According to r2SCAN meta-GGA, HfNi (Pnma, #62) has a v$_{F}$ (rms) of 3.37 10⁵ m/s, a plasma frequency along the a axis of 3.22 eV, an ω$_{p}$ (E ∥ b) of 3.11 eV and a c-axis plasma energy ħω_p of 3.59 eV.

According to r2SCAN meta-GGA, Co$_{3}$AlSi$_{4}$ (R-3m, #166) has a v$_{F}$ (rms) of 5.11 10⁵ m/s, a plasma frequency along the a axis of 5.11 eV, an ω$_{p}$ (E ∥ b) of 5.11 eV and a c-axis plasma energy ħω_p of 2.59 eV.

According to r2SCAN meta-GGA, LaNiSi (I4$_{1}$md, #109) has a v$_{F}$ (rms) of 2.66 10⁵ m/s, a plasma frequency along the a axis of 2.94 eV, an ω$_{p}$ (E ∥ b) of 2.94 eV and a c-axis plasma energy ħω_p of 2.24 eV.

At the r2SCAN meta-GGA level, WRh (Pmma, #51) shows a v$_{F}$ (rms) of 6.05 10⁵ m/s, a plasma frequency along the a axis of 6.45 eV, an ω$_{p}$ (E ∥ b) of 7.41 eV and a c-axis plasma energy ħω_p of 6.29 eV.

According to r2SCAN meta-GGA, Co3RuAl4 (Im-3m) has a v$_{F}$ (rms) of 6.71 10⁵ m/s, a plasma frequency along the a axis of 4.64 eV, an ω$_{p}$ (E ∥ b) of 4.64 eV and a c-axis plasma energy ħω_p of 4.64 eV.

According to r2SCAN meta-GGA, BaRu2Al9 (P6/mmm) has a v$_{F}$ (rms) of 4.99 10⁵ m/s, a plasma frequency along the a axis of 3.07 eV, an ω$_{p}$ (E ∥ b) of 3.07 eV and a c-axis plasma energy ħω_p of 4.56 eV.

At the r2SCAN meta-GGA level, TaMnCo2 (Fm-3m) shows a v$_{F}$ (rms) of 4.11 10⁵ m/s, a plasma frequency along the a axis of 4.14 eV, an ω$_{p}$ (E ∥ b) of 4.14 eV and a c-axis plasma energy ħω_p of 4.14 eV.

According to r2SCAN meta-GGA, Mn3Ir5 (Cmmm) has a v$_{F}$ (rms) of 3.92 10⁵ m/s, a plasma frequency along the a axis of 4.30 eV, an ω$_{p}$ (E ∥ b) of 4.77 eV and a c-axis plasma energy ħω_p of 4.97 eV.

At the r2SCAN meta-GGA level, RuSi (Pnma, #62) shows a v$_{F}$ (rms) of 3.12 10⁵ m/s, a plasma frequency along the a axis of 3.36 eV, an ω$_{p}$ (E ∥ b) of 3.59 eV and a c-axis plasma energy ħω_p of 3.47 eV.

According to r2SCAN meta-GGA, Ta$_{2}$Co$_{3}$Be (P6$_{3}$/mmc, #194) has a v$_{F}$ (rms) of 1.81 10⁵ m/s, a plasma frequency along the a axis of 2.46 eV, an ω$_{p}$ (E ∥ b) of 2.46 eV and a c-axis plasma energy ħω_p of 2.82 eV.

At the r2SCAN meta-GGA level, Lu$_{3}$ScAl$_{8}$ (R3m, #160) shows a v$_{F}$ (rms) of 4.64 10⁵ m/s, a plasma frequency along the a axis of 4.13 eV, an ω$_{p}$ (E ∥ b) of 4.13 eV and a c-axis plasma energy ħω_p of 3.99 eV.

At the r2SCAN meta-GGA level, CsCl-type RhAl shows a v$_{F}$ (rms) of 7.73 10⁵ m/s, a plasma frequency along the a axis of 5.06 eV, an ω$_{p}$ (E ∥ b) of 5.06 eV and a c-axis plasma energy ħω_p of 5.06 eV.

At the r2SCAN meta-GGA level, Ru$_{2}$GaAl (Fm-3m, #225) shows a v$_{F}$ (rms) of 5.69 10⁵ m/s, a plasma frequency along the a axis of 7.23 eV, an ω$_{p}$ (E ∥ b) of 7.23 eV and a c-axis plasma energy ħω_p of 7.23 eV.

According to r2SCAN meta-GGA, HfCoSi (Pnma, #62) has a v$_{F}$ (rms) of 2.12 10⁵ m/s, a plasma frequency along the a axis of 1.79 eV, an ω$_{p}$ (E ∥ b) of 1.83 eV and a c-axis plasma energy ħω_p of 1.88 eV.

According to r2SCAN meta-GGA, TaFeCo (Imma, #74) has a v$_{F}$ (rms) of 2.50 10⁵ m/s, a plasma frequency along the a axis of 3.73 eV, an ω$_{p}$ (E ∥ b) of 3.55 eV and a c-axis plasma energy ħω_p of 3.79 eV.

According to r2SCAN meta-GGA, TaNi$_{5}$ (Cmmm, #65) has a v$_{F}$ (rms) of 2.78 10⁵ m/s, a plasma frequency along the a axis of 3.66 eV, an ω$_{p}$ (E ∥ b) of 2.90 eV and a c-axis plasma energy ħω_p of 3.88 eV.